First-principles data

MACE-MPA-0 (machine-learned potential) predicts that Si-site Au (Au_{Si}) in Cr3Si-type trimolybdenum silicide (on 1 of 8 sublattice sites) has a substitution energy E_sub of 1.9 eV.
HSE06 hybrid DFT gives In-site Pb (Pb_{In}) (site 3 of 4) in In9Y2La [P4/mmm, #123] (on 1 of 18 sublattice sites) (remark: doubtful: it includes the strain energy of another functional's geometry) a substitution energy E_sub of 0.3 eV.
MACE-MPA-0 (machine-learned potential) gives Sb substituting for Se (site 3 of 7) in Zr2Pt2SSe7 [P3m1] (1 in 21) (remark: doubtful: it includes the strain energy of another functional's geometry) a substitution energy E_sub of 2.2 eV.
HSE06 hybrid DFT gives Bi substituting for Mo in Mg2Mo3O8 [P63mc] (1 in 6) (remark: doubtful: it includes the strain energy of another functional's geometry) a substitution energy E_sub of 5.8 eV.
GGA-PBEsol gives N-site As (As_{N}) (site 1 of 4) in Sc5Y3N8 [C2/m, #12] (on 1 of 16 sublattice sites) a substitution energy E_sub of 3.9 eV.
GGA-PBEsol gives Bi substituting for Sn in Sr2SnO4 [Cmce] (1 in 4) a substitution energy E_sub of 3.0 eV.
HSE06 hybrid DFT gives Br substituting for Cl in Cs2LiRhCl6 [P-3m1] (1 in 18) a substitution energy E_sub of 0.3 eV.
DFT-LDA gives Ni substituting for Pd in PdAl [P213] (1 in 16) (remark: doubtful: it includes the strain energy of another functional's geometry) a substitution energy E_sub of 0.7 eV.
r2SCAN meta-GGA gives Te-site Br (Br_{Te}) in In2Ag2Se3Te [C2, #5] (on 1 of 4 sublattice sites) a substitution energy E_sub of 0.3 eV.
r2SCAN+SOC gives Bi substituting for Ti in TiSi2 [P3212] (1 in 9) (remark: doubtful: it includes the strain energy of another functional's geometry) a substitution energy E_sub of 5.7 eV.
HSE06 hybrid DFT predicts that Ti-site Hf (Hf_{Ti}) in SnTaTi2 [P42/mmc, #131] (on 1 of 16 sublattice sites) (remark: doubtful: it includes the strain energy of another functional's geometry) has a substitution energy E_sub of 0.2 eV.
MACE-MPA-0 (machine-learned potential) predicts that O-site N (N_{O}) (site 3 of 3) in Ir3Sr2O8 [C2/m, #12] (on 1 of 16 sublattice sites) has a substitution energy E_sub of 3.1 eV.
GGA-PBEsol gives C-site B (B_{C}) (site 4 of 8) in MoTa4Si3C8 [P3m1, #156] (on 1 of 24 sublattice sites) a substitution energy E_sub of 0.3 eV.
r2SCAN+D3(BJ)-ATM gives Sb-site Sn (Sn_{Sb}) (site 2 of 2) in SbS2 [C2/m, #12] (on 1 of 12 sublattice sites) a substitution energy E_sub of 0.2 eV.
r2SCAN meta-GGA gives Zr substituting for Ti in Hf5TiN6 [P-6m2] (1 in 4) a substitution energy E_sub of -0.4 eV.
MACE-MPA-0+D3(BJ) (machine-learned potential) predicts that Zn-site Re (Re_{Zn}) in wurtzite zinc monosulfide (on 1 of 24 sublattice sites) has a substitution energy E_sub of 3.7 eV.
rev-vdW-DF2 gives In-site Pt (Pt_{In}) in InPd [Pm-3m, #221] (on 1 of 16 sublattice sites) (remark: doubtful: it includes the strain energy of another functional's geometry) a substitution energy E_sub of 0.4 eV.
MACE-MPA-0 (machine-learned potential) predicts that Hf-site Sc (Sc_{Hf}) in AlCuRhHf [F-43m, #216] (on 1 of 8 sublattice sites) has a substitution energy E_sub of -0.2 eV.
N12 gives Cu-site Ag (Ag_{Cu}) (site 1 of 2) in AlGa3Cu4O8 [P2/m, #10] (on 1 of 8 sublattice sites) (remark: doubtful: it includes the strain energy of another functional's geometry) a substitution energy E_sub of 0.6 eV.
PBEsol+D3(BJ) gives In-site Sn (Sn_{In}) (site 2 of 3) in indium(II) telluride [C2/m, #12] (on 1 of 18 sublattice sites) (remark: doubtful: it includes the strain energy of another functional's geometry) a substitution energy E_sub of 0.5 eV.
r2SCAN meta-GGA predicts that Se substituting for Te (site 2 of 2) in La6GeTe3S2 [C2/m] (1 in 9) has a substitution energy E_sub of -0.7 eV.
HSE06 hybrid DFT gives Pt-site Ag (Ag_{Pt}) (14-fold site) in Pt3Sc2Ca [P4/mmm, #123] (on 1 of 12 sublattice sites) (remark: doubtful) a substitution energy E_sub of 1.9 eV.
DFT-LDA predicts that W-site Ta (Ta_{W}) (site 1 of 2) in SnVW2S8 [Cm, #8] (on 1 of 4 sublattice sites) (remark: doubtful: it includes the strain energy of another functional's geometry) has a substitution energy E_sub of -0.8 eV.
r2SCAN meta-GGA gives Ti-site vanadium (site 1 of 3) in Pd4RhTi5 [P4/mmm, #123] (on 1 of 20 sublattice sites) (remark: doubtful: the cells may be in different spin or electronic states, so their differences needn't come from the stated change) a substitution energy E_sub of -0.3 eV.
r2SCAN meta-GGA predicts that Ga-site Co (Co_{Ga}) in NaCl-type gallium monotelluride (on 1 of 16 sublattice sites) has a substitution energy E_sub of 0.8 eV.
MACE-MPA-0 (machine-learned potential) gives Co substituting for Ir in Ir2NiGa [Fm-3m] (1 in 16) a substitution energy E_sub of 0.1 eV.
SOGGA predicts that Ta-site Pb (Pb_{Ta}) in Ta2TiHfGe2 [I4mm, #107] (on 1 of 10 sublattice sites) (remark: doubtful: it includes the strain energy of another functional's geometry) has a substitution energy E_sub of 2.8 eV.
optB86b-vdW gives Nb-site Bi (Bi_{Nb}) in NbHf2S3Te3 [P3m1, #156] (on 1 of 4 sublattice sites) (remark: doubtful: it includes the strain energy of another functional's geometry) a substitution energy E_sub of 2.1 eV.
HSE06 hybrid DFT gives I-site Br (Br_{I}) (3-fold site) in europous iodide [Pbca, #61] (on 1 of 16 sublattice sites) (remark: doubtful: it includes the strain energy of another functional's geometry) a substitution energy E_sub of -0.5 eV.
GGA-PBEsol gives Ni-site Fe (Fe_{Ni}) (11-fold site) in HfNi6Ge4 [P-6m2, #187] (on 1 of 18 sublattice sites) a substitution energy E_sub of 0.3 eV.
PET-MAD-S 1.6+D3(BJ) (machine-learned potential) gives Sb-site Bi (Bi_{Sb}) (3-fold site) in Mg2Ra3Sb4 [C2/m, #12] (on 1 of 16 sublattice sites) a substitution energy E_sub of 0.4 eV.
MACE-MPA-0 (machine-learned potential) gives Mo-site vanadium (site 2 of 2) in Mo2TiS6 [Cm, #8] (on 1 of 6 sublattice sites) (remark: doubtful: it includes the strain energy of another functional's geometry) a substitution energy E_sub of 0.0 eV.